Computed values

Compound & Symmetry & System & Functional & Result \\
\hline
LiEu2AlO4 & P21/m, No. 11 & - & PBE & density 6.36 g/cm³; energy above competing phases 74 meV/atom; cohesive energy 5.36 eV/atom; states at Fermi level 0.10 per eV per atom \\
KYPt2As2 & P63/mmc & no spin & r2SCAN & density 7.95 g/cm³; cohesive energy 4.66 eV/atom; states at Fermi level 0.53 per eV per atom \\
Th2O3F2 & Cmmm, No. 65 & - & r2SCAN & density 8.49 g/cm³; cohesive energy 7.32 eV/atom \\
Ba2Si (dibarium silicide) & P63/mmc, No. 194 & - & PBE & density 4.57 g/cm³; energy above competing phases 83 meV/atom; cohesive energy 3.03 eV/atom; states at Fermi level 0.18 per eV per atom \\
Ba2SrMoO6 & C2/m & - & r2SCAN & density 5.84 g/cm³; energy above competing phases -16 meV/atom; cohesive energy 5.72 eV/atom \\
BaMgTiO4 & I-4, No. 82 & - & r2SCAN & density 3.83 g/cm³; energy above competing phases 144 meV/atom; cohesive energy 5.96 eV/atom \\
Ti2Mn2AuAl & C2/m, No. 12 & - & r2SCAN & density 7.44 g/cm³; cohesive energy 4.13 eV/atom; states at Fermi level 0.453 per eV per atom \\
LiCr(CO3)2 & R-3 & - & r2SCAN+U & density 3.29 g/cm³; energy above competing phases -53 meV/atom \\